DFT results

With PET-OMat-S (machine-learned potential), we obtain for Pb substituting for Ga in TiCoPdGa [I-4m2] (1 in 8) a substitutional energy of 1.87 eV.
With PBEsol+DMFT, we obtain for the (100) surface of ZrTiPd [I4mm] (7.9 Å film) a highest long-lived on-site d-electron moment in the paramagnetic (PM) phase of 0.366 Bohr magnetons, a maximum equal-time d-shell moment of 1.710 Bohr magnetons and a mass enhancement m*/m of 1.144.
Calculations on In6NiCuPd4 [I4/mmm, No. 139] with r2SCAN-L yield a density of states within about 0.4 eV of the Fermi energy of 0.303 states/eV per atom.
With PBEsol, we obtain for the (010) face of MnTlCl3 [Pnma, No. 62] (3.8 Å slab) a VBM depth below vacuum of 5.86 eV.
Calculations on a neutral S vacancy defect (Vac(S)) (site 2 of 3) in Cd5PbS3Te3 [Cm, No. 8] (36-atom simulation cell, with respect to the elemental phases) with PBEsol yield a defect formation energy of 2.92 eV.
With HSE06, we obtain for Ba3Mg6Pt3AgAu2 [Fmm2] a mean atomic volume of 24.5 Å³/atom.
Calculations on the (110) face of In2Sc3Mg [P4/mmm, No. 123] (10.0 Å slab) with HSE06 yield a density of states within about 0.2 eV of the Fermi energy of 0.616 states/eV per atom.
Calculations on Ir replacing Si (Ir(Si)) in Co3Si [P6_3/mmc, No. 194] (1 out of 6) with PBEsol yield a density of states within about 0.4 eV of the Fermi energy of 1.399 states/eV per atom.
With r²SCAN, we obtain for BiSbGa2O6 [Cm] a m_e* of 0.43 m_e.
With PBEsol, we obtain for the (001) face of GdP5 [P2_1/m, No. 11] (15.5 Å slab) (remark: doubtful: the cells may differ in a second way, such as a distortion that only some of them made, so their differences needn't come from the stated change) a net magnetization of 1.17 Bohr magnetons per atom.
Calculations on RhRb4O4 [C2/m, No. 12] with r²SCAN (remark: doubtful) yield a hole conductivity effective mass (directional harmonic mean) of 5.873 m_e.
Calculations on Sr replacing Na (Sr(Na)) (site 1 of 2) in NaSe2 [I-42d, No. 122] (1 out of 16) with r²SCAN yield an a-axis length of 10.33 Å, a c of 12.06 Å, an average bond length at the dopant site (6 nearest neighbors) of 3.132 Å and a volumetric strain based on volume per atom of 0.616 %.